Computed values

crystal, symmetry, system, method, Fe Bader charge [e], local magnetic moment on Fe [μB], relaxation volume [Å3], d_min(Fe-Ta) [Å]
trigonal ditantalum carbide, "P-3m1, trigonal", Fe_C, DFT (r2SCAN), -1.34, 1.12, 10.4, 2.30